{"formula": "Cs2Se3", "sg": "Cmc21", "xc": "HSE06, with r²SCAN's spin-orbit correction", "computed photodiode band gap [eV]": 1.63}
{"formula": "CeZr2Pb", "sg": "Cmcm", "xc": "DFT-r2SCAN", "mean atomic volume [Å3/atom]": 28.0}
{"formula": "tetragonal NbV2P", "sg": "#86", "xc": "DFT-r2SCAN", "incompressibility [GPa]": 210}
{"formula": "tetragonal MgSnP2", "sg": "#122", "case": "(211) face", "xc": "DFT-r2SCAN", "surface formation energy [J/m2]": 0.88}
{"formula": "orthorhombic SrZn2O3", "sg": "#71", "xc": "Boltzmann equation in r²SCAN", "Wigner coherence term as a fraction of the total lattice thermal conductivity at room temperature (r2SCAN, Boltzmann transport) [%]": 9.79, "r2SCAN anisotropy ratio (max/min) of the lattice thermal conductivity κL at room temperature": 1.21, "lattice thermal conductivity along the least conductive direction at room temperature (r2SCAN) [W/m·K]": 4.09, "mean phonon Γ/ω (r2SCAN, 300 K) [%]": 5.0, "Tr(κL)/3 at room temperature from DFT (r2SCAN) and the Boltzmann transport equation [W/m·K]": 4.52}
{"formula": "orthorhombic Cu6Zn2Ge", "sg": "#63", "xc": "DFT-r2SCAN", "incompressibility [GPa]": 140}
{"formula": "SrAl9ZrO15(BO3)", "sg": "P63/m", "xc": "DFT-r2SCAN", "density ρ [g/cm³]": 4.26, "E_coh per atom [eV atom⁻¹]": 6.56}
{"formula": "rhombohedral Ti4CuO2", "sg": "#166", "xc": "DFT-r2SCAN", "magnetic moment [μ_B/atom]": 0.00}
{"formula": "AgSnSe2", "sg": "I41/amd", "xc": "r²SCAN+rVV10", "incompressibility [GPa]": 71}
{"formula": "tetragonal NaLi2Ag2", "sg": "#123", "xc": "DFT-r2SCAN", "ΔEf [eV atom⁻¹]": -0.01}
{"formula": "thiospinel ZnCo2S4", "case": "(110) face, no spin", "xc": "DFT-r2SCAN", "surface formation energy [J/m2]": 1.19}
{"formula": "tetragonal ScSn2", "sg": "#141", "xc": "DFT-r2SCAN", "mean atomic volume [Å3/atom]": 23.6}
{"formula": "tetragonal DyAuIn2", "sg": "#139", "xc": "DFT-r2SCAN", "clean-limit coherence length (r2SCAN) [nm]": 7355, "clean-limit London penetration depth (r2SCAN) [nm]": 46, "twice the first moment of the Eliashberg function α²F(ω) in r2SCAN [meV²]": 40, "logarithmic average phonon frequency ω_log in r2SCAN [meV]": 8.3}
{"formula": "tetragonal Sr2SbH", "sg": "#129", "xc": "Kwant, on bands from HSE06 with spin-orbit coupling", "remark": "for an indirect gap, without phonons", "tunnel current density J_tun at a reverse voltage of 0.3 V [log₁₀ of A/cm²]": -0.26}
{"formula": "orthorhombic rubidium tetracyanoplatinate", "sg": "#74", "xc": "DFT-r2SCAN", "magnetic moment [μ_B/atom]": 0.00}
{"formula": "monoclinic CsAg3Se2", "sg": "#12", "xc": "r²SCANh", "computed VBM–CBM gap [eV]": 1.04}
{"formula": "monoclinic Ba2Cu2O3", "sg": "#12", "xc": "DFT-r2SCAN", "density ρ [g/cm³]": 5.05, "E_hull (compound itself excluded from the hull) [meV atom⁻¹]": 41, "E_coh per atom [eV atom⁻¹]": 4.75}
{"formula": "orthorhombic LiHgCl3", "sg": "#62", "xc": "DFT-HSE06", "computed VBM–CBM gap [eV]": 3.90}
{"formula": "trigonal ordered Ge0.5Si0.5O2", "sg": "#152", "case": "wavelength: 193, thickness: 2000, diameter: 80, bias: 5, gap: HSE06, bands: semilocal", "xc": "HSE06, with r²SCAN's spin-orbit correction", "computed photodiode band gap [eV]": 6.51}
{"formula": "Th2AsTe", "sg": "R-3m", "xc": "r²SCAN with the coupling to phonons", "γ (r2SCAN) [mJ/(mol K²)]": 10.87}
{"formula": "monoclinic InSbSe", "sg": "#11", "xc": "r²SCAN+rVV10", "computed difference between the minimum direct gap and the fundamental band gap of the freestanding monolayer [eV]": 0.17, "monolayer ionization potential [eV]": 5.69, "vacuum level offset ΔE_vac between the two sides of an isolated layer [eV]": 0.00, "computed band gap increase from bulk to freestanding monolayer [eV]": 1.23, "net sheet magnetisation of a free-standing layer [μB per nm²]": 0}
{"formula": "LiMnSnO4", "sg": "Imma", "xc": "r²SCAN+U", "incompressibility [GPa]": 111}
{"formula": "ScZr4Se8", "sg": "R-3m", "xc": "DFT-r2SCAN", "ΔEf [eV atom⁻¹]": -1.66}
{"formula": "tetragonal Ta5Ge3", "sg": "#140", "xc": "r²SCAN, for the best-conducting or the mean polarisation", "remark": "above a zero of ε1 at 1.78 eV that is too damped to count", "lowest plasmon energy for the most conductive or the average polarisation [eV]": 20.76}